First-principles data

Calculations on SiGe (F-43m) with Sb on 3.7% of the Si sites (8.7×10²⁰ cm⁻³) (ordered alloy, periodic array of neutral dopants, at the undoped r2SCAN lattice, no spin-orbit coupling) with HSE06 on r²SCAN geometries (remark: not checked against measurements) yield a Fermi level position above the conduction band edge of the undoped host in the rigid-band approximation (RBA) at the same electron count of 0.269 eV and a density of states at EF with the host bands unperturbed and EF shifted to give the same electron concentration of 5.2e+21 per eV per cm³.
Calculations on heavily Te-doped Si3Ge (P-4m2) with 2.08% substitution on the Si sublattice (7.5×10²⁰ cm⁻³) (ordered alloy, periodic array of neutral dopants, site beside 2 Si and 2 Ge, at the undoped r2SCAN lattice, site symmetry mm2, no spin-orbit coupling) with TASK on r²SCAN geometries (remark: not checked against measurements; another form is close in energy, and other methods may prefer it) yield a Fermi level position above the conduction band edge of the undoped host in the rigid-band approximation (RBA) at the same electron count of 0.611 eV and a density of states at EF with the host bands unperturbed and EF shifted to give the same electron concentration of 6.1e+21 per eV per cm³.
With r2SCAN, we obtain for R3m InGaZnO4 with 11.1% of the Zn atoms replaced by Al (1.4×10²¹ cm⁻³) (Ga and Zn ordered into separate layers, periodic impurities in the neutral charge state, lattice vectors from r2SCAN before doping, SOC off) (remark: not checked against measurements) an electron Fermi energy referenced to the conduction band edge of 1.328 eV.
Calculations on Te-substituted GaAs (F-43m, 3.7% Te occupancy on the As site, 8.1×10²⁰ cm⁻³) (periodically doped with neutral impurities, r2SCAN cell parameters from before doping, excluding SOC) with r2SCAN (remark: not checked against measurements; the sampled k-points may miss some valleys) yield an electron Fermi energy referenced to the conduction band edge of 0.746 eV.
With HSE06 on r²SCAN geometries, we obtain for F-43m 3C-SiC with As impurities filling 3.12% of the C sites (N_As = 1.5×10²¹ cm⁻³) (periodically doped with neutral impurities, r2SCAN cell parameters from before doping, excluding SOC) (remark: not checked against measurements; the Fermi level is uncertain) an electron Fermi energy referenced to the conduction band edge of 0.587 eV.
Calculations on GaN (P63mc) with Sn on 2.78% of the Ga sites (1.2×10²¹ cm⁻³) (periodic array of neutral dopants, at the undoped r2SCAN lattice, no spin-orbit coupling) with LAK on r²SCAN geometries (remark: not checked against measurements) yield an electron Fermi energy referenced to the conduction band edge of 1.212 eV.
Calculations on ZnO (hexagonal, P63mc) with 2.78% Al occupancy on the Zn site (1.2×10²¹ cm⁻³) (periodically doped with neutral impurities, r2SCAN cell parameters from before doping, excluding SOC) with HSE06 on r²SCAN geometries (remark: not checked against measurements) yield a Fermi level position above the conduction band edge of the undoped host in the rigid-band approximation (RBA) at the same electron count of 1.175 eV and a density of states at EF with the host bands unperturbed and EF shifted to give the same electron concentration of 1.9e+21 per eV per cm³.
Calculations on R3m-structured InGaZnO4 with 4.9×10²⁰ Sn atoms per cubic centimeter in place of 4% of its Ga atoms (Ga and Zn ordered into separate layers, periodic impurities in the neutral charge state, lattice vectors from r2SCAN before doping, SOC off) with r2SCAN (remark: not checked against measurements) yield a Fermi level position above the CBM (pristine host, same electron density, compensating jellium) of 0.789 eV.
With TASK on r²SCAN geometries, we obtain for ZnO (space group P63mc) with 2.08% Al occupancy of the Zn sites (8.8×10²⁰ Al atoms per cm³) (periodically doped with neutral impurities, r2SCAN cell parameters from before doping, excluding SOC) (remark: not checked against measurements) an electron Fermi energy referenced to the conduction band edge of 0.976 eV.
With LAK on r²SCAN geometries, we obtain for R3m-structured InGaZnO4 with 7.7×10²⁰ Nb atoms per cubic centimeter in place of 6.25% of its Ga atoms (Ga and Zn ordered into separate layers, periodic C1h impurity centers in the neutral charge state, lattice vectors from r2SCAN before doping, SOC off) (remark: not checked against measurements; another form is close in energy, and other methods may prefer it) an electron Fermi energy referenced to the conduction band edge of 0.942 eV.
Calculations on ZnO (space group P63mc) with 2.08% Sb occupancy of the Zn sites (8.8×10²⁰ Sb atoms per cm³) (without spin-orbit coupling, r2SCAN cell size and shape kept as before doping, periodically spaced neutral dopants, local point group 3m) with TASK on r²SCAN geometries (remark: not checked against measurements; another form is close in energy, and other methods may prefer it) yield a Fermi level position above the CBM (pristine host, same electron density, compensating jellium) of 0.987 eV.
Calculations on R3m-structured InGaZnO4 with 7.7×10²⁰ Zr atoms per cubic centimeter in place of 6.25% of its Ga atoms (Ga and Zn ordered into separate layers, periodic impurities in the neutral charge state, lattice vectors from r2SCAN before doping, SOC off) with LAK on r²SCAN geometries (remark: not checked against measurements) yield a Fermi level position above the conduction band edge of the undoped host in the rigid-band approximation (RBA) at the same electron count of 0.971 eV and a density of states at EF with the host bands unperturbed and EF shifted to give the same electron concentration of 1.5e+21 per eV per cm³.